Compound & Symmetry & Case & Functional & Solution energy of In relative to its pure element [eV] & In solution enthalpy at saturation [eV] & Volume change per In solute atom [Å3] \\
\hline
MnP-type PdGe & Pnma & dilute In solute & r²SCAN & -0.36 & 0.08 & 5.1 \\
NiCo$_7$ & Fm$\bar{3}$m & isolated In impurity & r²SCAN & 1.13 & 1.49 & 8.7 \\
Ta$_2$TiC$_3$ & Immm & isolated In impurity & r²SCAN & 3.82 & 3.82 & 6.1 \\
CuY$_2$Ge$_3$ & Fmmm & isolated In impurity & r²SCAN & 0.67 & 0.69 & 10.8 \\
NbTiC$_2$ & R$\bar{3}$m & isolated In impurity & r²SCAN & 4.04 & 4.04 & 4.0 \\
Hf3SiC & Cmcm & dilute In solute & r²SCAN & 0.31 & 1.04 & 8.3 \\
Ta5B6 & Cmmm & dilute In solute & r²SCAN & 3.27 & 3.27 & 3.0 \\
Mo$_3$Si$_4$ & I4/mmm & isolated In impurity & r²SCAN & 1.80 & 1.80 & 8.4 \\
FeGe & C2/m & dilute In solute & r²SCAN & 0.36 & 0.36 & 7.1 \\
MnP-type palladium monosilicide & Pnma & isolated In impurity & r²SCAN & 0.09 & 0.37 & 7.5 \\
Ir$_4$Fe$_5$ & I4/mmm & isolated In impurity & r²SCAN & 0.31 & 0.59 & 5.4 \\
Zr$_2$HfN & Cmc2$_1$ & isolated In impurity & r²SCAN & 0.21 & 1.34 & -1.1 \\
Co$_4$Fe$_5$ & I4/mmm & isolated In impurity & r²SCAN & 1.25 & 1.25 & 8.7 \\
ScTi9N9 & P-1 & dilute In solute & r²SCAN & 3.83 & 3.93 & 5.7 \\